Crystal; Space group; Case; Method; Result
wurtzite AlN; P63mc; Y on Al's site next to interstitial H; PBE0; transition level (+1/−1) above Ev 3.78 eV
(01-12)-oriented rhombohedral gadolinium oxide fluoride surface; -; top layer OF, then Gd; r²SCAN; computed electronic band gap of the surface 4.67 eV
Nb2AlC MAX phase; P63/mmc; neutral Al vacancy, Al-rich; r²SCAN; E_form 3.25 eV
GaAl4P5 (gallium aluminum phosphide); Imm2, No. 44; C incorporated on the P sublattice, defect at 4d (0, 0.3, 0.75), synthesis conditions under which it forms most readily; r2SCAN with HSE06 band edges; formation energy with the Fermi level at midgap 1.13 eV